Computed values

We ran GGA-PBEsol on BaLaNi2Sb2 (P-3m1) and found that its incompressibility is 71 GPa.
We ran r2SCAN-L on Ca3NbSn2O9 (P-3m1) and found that its density of states N(E) averaged over approximately EF ± 0.4 eV is 0.395 states/eV per atom.
We ran r²SCAN on Fr2Na2TeSe (Imma) and found that its electron band mass is 0.22 m₀.
We ran SG4 on Mo2S2SeTe (Cm) ((100)-plane biaxial strain: -1%) and found that its calculated Eg is 0.68 eV.
We ran GGA-PBEsol on In2SSe2 (Imm2) and found that its calculated min. direct gap is 0.692 eV.
When CsKH2 (R3m) is calculated with DD-r2SCANH, the calculated Eg is 5.29 eV.
When KMg4PAs2 (P4/mmm) is calculated with HSE, the calculated Eg is 1.79 eV.
When HfTi4MoN6 (P4/mmm) is calculated with HSE, the density of states N(E) averaged over approximately EF ± 0.4 eV is 0.387 states/eV per atom.
When α-Sr2VO4 ((001)-plane biaxial strain: +2%) is calculated with r2SCAN+rVV10, the net spin moment is 0.14 μB per atom.
We ran HSEsol on titanium digermanide (TiGe2) (I4/mmm) (remark: without LO-TO splitting) and found that its highest optical phonon frequency at Γ is 213 cm^-1.
We ran GGA-PBEsol on RbCsO (F-43m) and found that its incompressibility is 26 GPa.
We ran HSE on Ce2Co2Si5Ge (Amm2) and found that its formation energy per atom is -0.61 eV atom⁻¹.
We ran MACE-MPA-0 (machine-learned potential) on SrNi2Si2N (I4/mmm) (+1% uniaxial strain along [100]) and found that its atomic volume is 15.1 A^3/atom.
When SnSTe (P63mc) is calculated with DFT-LDA (remark: doubtful: it relaxed to a cell whose proportions differ from the given one's by over 8%; without LO-TO splitting), the highest optical phonon frequency at Γ is 259 cm^-1.
When Zr4ZnGa (I422) is calculated with HSE, the density of states N(E) averaged over approximately EF ± 0.2 eV is 0.601 states/eV per atom.
When TiVN (P4/nmm) is calculated with vdW-DF3-opt2, the density of states N(E) averaged over approximately EF ± 0.2 eV is 0.472 states/eV per atom.
We ran PET-MAD-S 1.6 (machine-learned potential) on cristobalite-type boron arsenate ((110)-plane biaxial strain: +1.2%) (remark: without LO-TO splitting) and found that its highest optical phonon frequency at Γ is 965 cm^-1.
When InAl3AsSb3 (Pm) is calculated with r2SCAN+D3(BJ), the hole effective mass (harmonic mean over directions) is 0.168 m₀.
We ran GGA-PBEsol on tantalum tetratelluride (TaTe4) (P4/mcc) (remark: doubtful: differences from other cells or methods may come from unequal k-meshes, smearings or other settings) and found that its isotropically averaged linear thermal expansion coefficient (TEC) at 300 K is 12.19 ppm/K, its linear thermal expansion coefficient perpendicular to the c axis at 300 K is 19.32 ppm/K, its linear thermal expansion coefficient parallel to the c axis at 300 K is -2.079 ppm/K and its overall Grueneisen parameter (T = 300 K) is 0.991.
We ran rVV10 on ZrTaSnS6 (P3m1) (at p = 2 GPa) and found that its density of states N(E) averaged over approximately EF ± 0.2 eV is 0.299 states/eV per atom.
When ScIn2AlO6 (C2/m) is calculated with r²SCAN, the hole effective mass (harmonic mean over directions) is 1.391 m₀.
We ran GGA-PBEsol on HfTiWN3 (I4mm) and found that its atomic volume is 10.4 A^3/atom.
When BaMnSnSb (Cmcm) is calculated with HSE, the density of states N(E) averaged over approximately EF ± 0.4 eV is 0.292 states/eV per atom, the spin polarisation near the Fermi level is -6.53 % and the largest atomic spin magnetic moment is 4.531 Bohr magnetons.
When Cu5Ga (Cmmm) (+2% biaxial strain in the (001) plane) is calculated with r2SCAN-L, the density of states N(E) averaged over approximately EF ± 0.2 eV is 0.327 states/eV per atom.